a shorted capacitor of wurtzite Al0.67Sc0.33N (0001) between Si-ended NiSi2(111) electrodes (8 cation planes thick, ordered alloy with zigzag chains of the rarer cation, fluorite-type NiSi2 strained to fit the film, abrupt single-domain model, polarized from bottom to top, with one N moved from the film's outermost layer into the electrode at the top interface, one per 83 Å², neutral cell) was studied in PBEsol with a finer k-mesh on r²SCAN+rVV10 geometries (remark: not checked against measurements; includes the electrode's rearranging), where its energy to move that N into the electrode equals 3.93 eV.